DFT results

Q: What does r²SCAN+rVV10 give for MeSH adsorbed on Si(100)-(2×1), with one OH and one H on each dimer, and every OH on the same side of the row (molecular adsorbate, areal density 0.85 nm⁻²)?
A: The deformation energy of the surface is 0.07 eV, the deformation energy of the adsorbate is 0.00 eV, the interaction energy of the deformed adsorbate and surface is -0.58 eV, the nonlocal dispersion term of the adsorption energy is -0.17 eV, the zero-point energy change on adsorption is 0.04 eV and the highest harmonic wavenumber of the adsorbate is 3151 cm-1.

Q: What does r²SCAN+rVV10 give for AlCl3 adsorbed on α-quartz SiO2(0001) with 9.7 geminal silanols per nm² (coverage 0.70 per nm², intact)?
A: The deformation energy of the surface is 0.57 eV, the deformation energy of the adsorbate is 0.38 eV, the interaction energy of the deformed adsorbate and surface is -2.62 eV, the nonlocal dispersion term of the adsorption energy is -0.29 eV, the zero-point energy change on adsorption is 0.03 eV and the highest harmonic wavenumber of the adsorbate is 572 cm-1.

Task: estimate the r²SCAN+rVV10 result for atomic Cl adsorbed on fluorinated anatase TiO2(001), with 4.7 terminal F per nm² (adsorbate density 0.78 nm^-2) (remark: distant slab atoms move, so it may depend on the cell's size; the real surface's reconstruction is left out).
Answer: deformation energy of the surface 0.84 eV, interaction energy of the deformed adsorbate and surface -1.56 eV, nonlocal dispersion term of the adsorption energy -0.19 eV, zero-point energy change on adsorption 0.03 eV and highest harmonic wavenumber of the adsorbate 386 cm-1

Q: What does r²SCAN+rVV10 give for Ru(EtCp)2 adsorbed on hydroxylated α-Al2O3(0001), with 15.3 bridging OH per nm² (molecular adsorbate, areal density 0.73 nm⁻²)?
A: The deformation energy of the surface is 0.03 eV, the deformation energy of the adsorbate is 0.03 eV, the interaction energy of the deformed adsorbate and surface is -1.08 eV and the nonlocal dispersion term of the adsorption energy is -0.61 eV.